Simulation summary

1. SnNbTiHf, thin (110)-oriented layer, thickness ~12 Å, Al replacing the outermost Sn atoms: HSE06 hybrid DFT vacuum work function 4.4 eV